Computed values

hydroxylated ZrO<sub>2</sub>(-111) in the monoclinic phase, with 4.5 bridging OH/nm², reaction Ru(cymene)(chd) → Ru(cymene)* + chd (Ru(cymene)(chd) = (1,3-cyclohexadiene)(p-cymene)ruthenium), in-plane cell area 1.33 nm²
functional: rev-vdW-DF2//r2SCAN+rVV10
remark: r2SCAN+rVV10 missed its lab check on barriers; a higher saddle may lie on the way; a lower path may exist; an approximate top, which may be no true saddle; crowded by its periodic images; other bonds change too
transition-state energy relative to the adsorbed state: 2.44 eV
ΔE<sub>TS</sub> (vs. separated reactants): 1.49 eV

H-passivated Si(100)-2×1 with each dimer atom bonded to one H, reaction C4H10O3P* + H2 → BuPO3H2 + H* at a full inhibitor layer of butylphosphonic acid (bound by BuPO3H2 + H* → PC4H10O3* + H2; 5.1 per nm²), in-plane cell area 1.18 nm²
functional: optB88-vdW//r2SCAN+rVV10
remark: r2SCAN+rVV10 missed its lab check on layers' densities and losses; from a constrained structure, not a true saddle
transition-state energy relative to the adsorbed state: 2.70 eV
ΔE<sub>TS</sub> (vs. separated reactants): 2.61 eV

bare TiN(100) slab, reaction C4H7O* + H2O → butanal + OH* at a full inhibitor layer of butanal (bound by butanal → C4H7O* + ½ H2; 5.6 per nm²), in-plane cell area 1.78 nm²
functional: r2SCAN+rVV10
remark: this method missed its lab check on layers' densities and losses; includes a rearrangement of the surface
transition-state energy relative to the adsorbed state: 0.73 eV

amorphous MoO<sub>3</sub> with an OH density of 4.1 nm⁻², as a model of native Mo oxide, reaction BuPO3H2* → BuPO3H2 at a full inhibitor layer of butylphosphonic acid (bound by BuPO3H2 + OH* → PC4H10O3* + H2O; 3.4 per nm²), in-plane cell area 1.46 nm²
functional: optB88-vdW//r2SCAN+rVV10
remark: r2SCAN+rVV10 missed its lab check on layers' densities and losses; from a constrained structure, not a true saddle; one patch of a glass that a learned potential made
energy barrier: 1.27 eV